Calculated properties

amorphous In-Ga-Zn oxide (In:Ga:Zn = 1:2:1), O atom (bonded to 1 In and 2 Ga; 2.90 Å from the defect) at interstitial H (charge +1; as a hydroxyl; nearest metals Ga at 2.3 Å, Zn at 2.4 Å, Ga at 2.5 Å, Zn at 2.7 Å and Ga at 2.9 Å) | LAK on r²SCAN geometries (remark: such values missed their lab check; a learned potential made the glass) | ¹⁷O QCC (C_Q) 4.19 MHz
SiH3⁻ formation from CH2(SiH3)2 by gas-phase DEA with loss of neutral CH2SiH3, parent molecule: 1,3-disilapropane | B2GP-PLYP-D3(BJ)//ωB97X-D3(BJ) (remark: not checked against measurements) | thermodynamic threshold (T = 0 K) 2.43 eV
amorphous 1:3:2 indium-gallium-zinc oxide, O atom (neighbours Ga at 1.88 Å (which has 5 O), Ga at 2.01 Å (5 O), Ga at 2.03 Å (5 O), Zn at 2.18 Å (5 O)), non-defective cell, melt-quench realization 7 | r²SCAN ΔSCF (remark: not checked against measurements; a learned potential made the glass) | O 1s XPS binding energy shift vs. the mean over O atoms in the defect-free film -0.12 eV
Si (elemental silicon) (Fd-3m), Te_Si at the (111) extrinsic stacking fault, net charge 0 e | r²SCAN (VASP) (remark: not checked against measurements) | segregation energy at the site closest to the fault plane (negative = bound) -0.046 eV | minimum segregation energy among sites near the fault, negative if attractive -0.092 eV | Δγ per 1% of sites (dilute random solution estimate) 0.9 mJ/m²
oxygen vacancy in amorphous In–Zn–O (In:Zn = 5:1), averaged across samples | r²SCAN + transition-state theory (remark: a learned potential made the glass; not checked against measurements) | log10 D (cm²/s) at 100 °C, q = +2 -16.9 | log10 D (cm²/s) at 200 °C, q = +2 -13.6 | log10 D (cm²/s) at 300 °C, q = +2 -11.5 | log10 D (cm²/s) at 400 °C, q = +2 -10.0
beta-trisilicon tetranitride, nitrogen–silicon divacancy (V_N–V_Si), ground-state structure at each charge state q | HSE06 (remark: not checked against measurements) | minimum eigenvalue of the elastic dipole tensor P(q = -3), electron chemical potential at the VBM (positive for a defect that expands the host) -12.2 eV | elastic dipole P_mid (intermediate eigenvalue, positive for outward expansion of the crystal), charge -3, EF = VBM 0.3 eV | P_max(q = -3, EF = E_VBM), largest eigenvalue of the elastic dipole tensor (positive = expansion) 6.7 eV
fragmentation of gaseous SnClI⁺ to SnCl⁺ and a neutral I atom | ωB97M-V//ωB97X-D3(BJ) (remark: not checked against measurements) | reaction energy for dissociation at 0 K 0.57 eV
clean TiN(100), MoO2Cl2 adsorbed on a full inhibitor layer of butyltrihydroxysilane (bound by Si(nBu)(OH)3 → SiC4H11O3* + ½ H2; 5.6 per nm²), less one molecule per cell,, A = 1.78 nm² per cell | rev-vdW-DF2//r²SCAN+rVV10 (remark: not checked against measurements; includes a rearrangement of the surface; it binds more strongly between the inhibitors) | energy of molecular adsorption, with negative values meaning bound -0.77 eV